- reaction Ru(EtCp)2* → Ru(cyclo[C(CHCH3)CHCHCHCH])(EtCp)* + H* on Ru(0001) precovered with 7.5 CO per nm², supercell area of 1.59 nm²: harmonic transition-state theory on optB88-vdW//rev-vdW-DF2 (remark: the same calculation in rev-vdW-DF2 missed its lab check on clean surfaces' barriers; may be too fast, as any rise to the separated fragments isn't counted) log10 kf(200 °C) in s⁻¹ 7.2, log10 kf(300 °C) in s⁻¹ 8.2, log10 kf(400 °C) in s⁻¹ 8.9
- reaction MoO2(acac)2* → MoO2(acac)* + acac* on Mo(321) precovered with 5.4 Al per nm², 1.67 nm² cell, acac: acetylacetonate: harmonic transition-state theory on rev-vdW-DF2 (remark: this method missed its lab check on clean surfaces' barriers; the barrier may be too high, as the path starts above the reactants' lowest state; may be too fast, as any rise to the separated fragments isn't counted) log10 kf(200 °C) in s⁻¹ 3.1, log10 kf(300 °C) in s⁻¹ 5.1, log10 kf(400 °C) in s⁻¹ 6.6, log10 of the probability of reaction per surface impingement from the gas at 300 °C 0.0
- acac elimination, SiCl₃OC(CH₃)(CHC(CH₃)(O))* → acac* + SiCl₃*, on Ni/Si-terminated NiSi(010) (b < a < c axis convention), acac: acetylacetonate: harmonic transition-state theory on optB88-vdW//rev-vdW-DF2 (remark: the same calculation in rev-vdW-DF2 missed its lab check on barriers; a lower, chelated state may have been missed; the path may rise further; only an estimate, as no saddle converged) log10 kf(200 °C) in s⁻¹ 7.9, log10 kf(300 °C) in s⁻¹ 8.8, log10 kf(400 °C) in s⁻¹ 9.4
- reaction Rh(acac)(cod)* → Rh(acac)* + cod* on Rh(111) precovered with 23.5 B per nm², 1.57 nm² cell, acac: acetylacetonate, cod: 1,5-cyclooctadiene: harmonic transition-state theory on rev-vdW-DF2 (remark: this method missed its lab check on clean surfaces' barriers; the surface itself rearranges; an adsorbed state may be short-lived; the layer has a lower arrangement that the search missed; the barrier may be far too high, as the path may not begin at the reactant's lowest pose; the layer rearranges into a higher form than its reference, and a lower one may exist; the search may have missed a lower arrangement of the layer; the path may rise further; only an estimate, as no saddle converged; may be too fast, as any rise to the separated fragments isn't counted) log10 kf(200 °C) in s⁻¹ 5.9, log10 kf(300 °C) in s⁻¹ 7.2, log10 kf(400 °C) in s⁻¹ 8.1
- the reaction WF6* + Zn* → WF5* + ZnF* on W(110): harmonic transition-state theory on rev-vdW-DF2 (remark: this method missed its lab check on barriers; an adsorbed state has a lower form, perhaps behind a barrier; only an estimate, as no saddle converged; further bonds break past the saddle) base-10 logarithm of the per-site forward rate constant in s⁻¹ at 200 °C and unit coverages 10.7, base-10 logarithm of the per-site forward rate constant in s⁻¹ at 300 °C and unit coverages 10.9, base-10 logarithm of the per-site forward rate constant in s⁻¹ at 400 °C and unit coverages 11.0
- reaction cod* → cyclo[CH2CH2CHCHCH2CHCHCH]* + H* on Al/Cu-terminated θ-CuAl2(101), cod: 1,5-cyclooctadiene: harmonic transition-state theory on optB88-vdW//rev-vdW-DF2 (remark: the same calculation in rev-vdW-DF2 missed its lab check on barriers) log10 kf(200 °C) in s⁻¹ 4.3, log10 kf(300 °C) in s⁻¹ 5.7, log10 kf(400 °C) in s⁻¹ 6.7, common logarithm of the rate constant of the back reaction in s⁻¹ per site, at 300 °C and unit coverages 6.4, log10 of the probability of reaction per surface impingement from the gas at 300 °C -4.3
- CHCCHCHCC* → CCHCHCC* + CH* on aluminum-terminated D0₂₃-phase ZrAl₃(110): harmonic transition-state theory on optB88-vdW//rev-vdW-DF2 (remark: the same calculation in rev-vdW-DF2 missed its lab check on barriers) log10 kf(200 °C) in s⁻¹ 2.9, log10 kf(300 °C) in s⁻¹ 4.7, log10 kf(400 °C) in s⁻¹ 6.0, common logarithm of the rate constant of the back reaction in s⁻¹ per site, at 300 °C and unit coverages 3.3
- reaction Ir(MeCp)(cod)* → Ir(cyclo[C(CH2)CHCHCHCH])(cod)* + H* on Ir(111) precovered with 3.7 NH per nm², 1.61 nm² cell, cod: 1,5-cyclooctadiene: harmonic transition-state theory on optB88-vdW//rev-vdW-DF2 (remark: the same calculation in rev-vdW-DF2 missed its lab check on clean surfaces' barriers; the layer has a lower arrangement that the search missed; the search may have missed a lower arrangement of the layer; may be too fast, as any rise to the separated fragments isn't counted) log10 kf(200 °C) in s⁻¹ 0.0, log10 kf(300 °C) in s⁻¹ 2.1, log10 kf(400 °C) in s⁻¹ 3.7
- surface reaction CHC(CH)N_ads → CHCCH_ads + N_ads on CoSi₂(110), Co/Si termination: harmonic transition-state theory on optB88-vdW//rev-vdW-DF2 (remark: the same calculation in rev-vdW-DF2 missed its lab check on barriers; the surface itself rearranges) log10 kf(200 °C) in s⁻¹ -4.2, log10 kf(300 °C) in s⁻¹ -1.1, log10 kf(400 °C) in s⁻¹ 1.0, common logarithm of the rate constant of the back reaction in s⁻¹ per site, at 300 °C and unit coverages 9.1
- the reaction TiBr4* → TiBr3* + Br* on Al-terminated Al3Ti(110) precovered with 17.1 Al per nm², 1.4 nm² cell: harmonic transition-state theory on r²SCAN+rVV10//rev-vdW-DF2 (remark: the same calculation in rev-vdW-DF2 missed its lab check on clean surfaces' barriers; DFT didn't follow the whole path; may be too fast, as any rise to the separated fragments isn't counted) log10 kf(200 °C) in s⁻¹ 11.6, log10 kf(300 °C) in s⁻¹ 11.8, log10 kf(400 °C) in s⁻¹ 11.8, log10 of the probability of reaction per surface impingement from the gas at 300 °C 0.0
- reaction Ni(iPr-dad)* → Ni* + iPr-dad* on Al-terminated NiAl(100), iPr-dad: 1,4-diisopropyl-1,4-diazabutadiene: harmonic transition-state theory on RPBE//rev-vdW-DF2 (remark: the saddle has no imaginary mode on a rigid slab; the barrier may be too low, as DFT didn't follow the whole path; an earlier saddle may be higher) log10 kf(200 °C) in s⁻¹ 4.3, log10 kf(300 °C) in s⁻¹ 5.7, log10 kf(400 °C) in s⁻¹ 6.7, common logarithm of the rate constant of the back reaction in s⁻¹ per site, at 300 °C and unit coverages 2.1
- reaction Ru(acac)3* → Ru(CH3C(O)CC(CH3)O)(acac)2* + H* on Al-terminated RuAl(100) precovered with 4.3 C2H5 per nm², 1.61 nm² cell, acac: acetylacetonate: harmonic transition-state theory on r²SCAN+rVV10//rev-vdW-DF2 (remark: the same calculation in rev-vdW-DF2 missed its lab check on clean surfaces' barriers; may be too fast, as any rise to the separated fragments isn't counted) log10 kf(200 °C) in s⁻¹ -10.4, log10 kf(300 °C) in s⁻¹ -6.2, log10 kf(400 °C) in s⁻¹ -3.2, decadic logarithm of the reactive sticking coefficient at 300 °C in the absence of blocking by the layer -21.8
- Ta(CH₃)₃Cl₂* + NH* formation from Ta(CH₃)₃(NH)Cl₂* on the (101̄1) plane of ε-TaN with a terminating N layer: harmonic transition-state theory on RPBE//rev-vdW-DF2 (remark: no saddle, and the path may rise further) log10 kf(200 °C) in s⁻¹ -6.2, log10 kf(300 °C) in s⁻¹ -2.8, log10 kf(400 °C) in s⁻¹ -0.4, common logarithm of the rate constant of the back reaction in s⁻¹ per site, at 300 °C and unit coverages -14.9
- surface step SiCl₄* → SiCl₃* + Cl* on the Si-terminated (011) facet of MnP-structured RhSi (axis convention b < a < c) at 12.6 Si/nm² precoverage, supercell area of 1.58 nm²: harmonic transition-state theory on optB88-vdW//rev-vdW-DF2 (remark: the same calculation in rev-vdW-DF2 missed its lab check on clean surfaces' barriers; the search may have missed a lower arrangement of the layer; the saddle is mainly another motion than the bond's breaking; may be too fast, as any rise to the separated fragments isn't counted) log10 kf(200 °C) in s⁻¹ 7.2, log10 kf(300 °C) in s⁻¹ 8.1, log10 kf(400 °C) in s⁻¹ 8.7, log10 of the probability of reaction per surface impingement from the gas at 300 °C -3.0
- surface reaction CH₃CH₂CH₂_ads → CH₃CHCH₂_ads + H_ads on HfN(100), Hf/N termination: harmonic transition-state theory on r²SCAN+rVV10//rev-vdW-DF2 (remark: the same calculation in rev-vdW-DF2 missed its lab check on barriers) log10 kf(200 °C) in s⁻¹ 2.7, log10 kf(300 °C) in s⁻¹ 4.5, log10 kf(400 °C) in s⁻¹ 5.8, common logarithm of the rate constant of the back reaction in s⁻¹ per site, at 300 °C and unit coverages 3.7
- reaction Pt(CO)* → Pt* + CO* on Si-terminated PtSi(011) (axes b < a < c) precovered with 5.1 Cl per nm², supercell area of 1.58 nm²: harmonic transition-state theory on RPBE//rev-vdW-DF2 (remark: the surface itself rearranges) log10 kf(200 °C) in s⁻¹ -4.8, log10 kf(300 °C) in s⁻¹ -1.9, log10 kf(400 °C) in s⁻¹ 0.1, common logarithm of the rate constant of the back reaction in s⁻¹ per site, at 300 °C and unit coverages 12.7